According to RPBE ΔSCF on r2SCAN+rVV10 geometries, a Ru atom (in ORu; bonded to O, and to 2 Ta of the surface) of reacted RuO4 (split into ORu (on Ta) and 3 × O (on Ta)) on bare Ta(110) (coverage 0.81 per nm²) (remark: not checked against measurements; other products may be lower; less sure for a transition metal in a compound) has a work-function-corrected Ru 3d5/2 binding energy shift vs. Ru with 4 bonded O neighbours in RuO4 vapour (Φ of the adsorbate-free surface added) of -11.20 eV.